First-principles data

With r2SCAN, we obtain for copper antimonide (Cu<sub>7</sub>Sb) (I4/mmm) a volume of 12.9 Å³ per atom.

With linear response in r²SCAN, we obtain for LaYb (Pm-3m) an electron-phonon coupling λ in r2SCAN of 0.93.